Calculated properties

Measurements on undoped ZnSnAs2 (I-42d) find a band gap of 0.7 eV. At the r2SCAN level, Co substituting for Zn in chalcopyrite ZnSnAs2 [I-42d] (1 in 10) shows a calculated widest gap near the Fermi level of 0.295 eV and a calculated gap between filled and empty levels of 0.295 eV. According to r2SCAN, a BaFeIO6(11-20) slab [P312] (7.9-Å-thick slab) (remark: not the ground state) has a largest spin moment on one atom of 2.883 μB.